DFT results

- TaWS4 [P-6m2], V substituting for Ta, 1 in 4: PET-OMat-S (machine-learned potential) (remark: doubtful: it includes the strain energy of another functional's geometry) ΔE_sub 0.51 eV
- InTi2N MAX phase, substitutional carbon on the nitrogen site, on 1 of 8 sublattice sites: PBE (remark: doubtful: it includes the strain energy of another functional's geometry) ΔE_sub 1.60 eV
- wurtzite InN [P6_3mc], substitutional lead on the indium site, on 1 of 18 sublattice sites: LDA ΔE_sub 1.77 eV
- trigonal InAgAu3 [P3m1], substitutional cadmium on the indium site, on 1 of 6 sublattice sites: MACE-MPA-0 (machine-learned potential) ΔE_sub 0.21 eV